simulated (HF)(H2O)(C2H5OH) was studied in counterpoise-corrected MP2/CBS with CCSD(T) correction for pairs and strains, where its binding energy per monomer equals 26.0 kJ/mol.
simulated (HF)(HCl)3(H2O) was studied in PySCF (B3LYP-D4), where its binding energy per monomer equals 23.3 kJ/mol, its relative non-additivity ΔE_nonadd/ΔE_int equals 33.3 % and its max. bond length increase Δd(H–F) equals 5.66 pm.